Task: estimate the rev-vdW-DF2 result for Ca₃SnI₈ [P3m1, No. 156] (-0.5% equibiaxial strain in (0001)).
Answer: lattice constant a 4.447 Å, length of lattice vector c 28.06 Å, ρ 4.335 g cm⁻³, avg. NN distance rNN 3.144 Å, shortest center-to-vertex distance in the I coordination polyhedron 3.127 Å and first-shell I bond distance (max.) 3.195 Å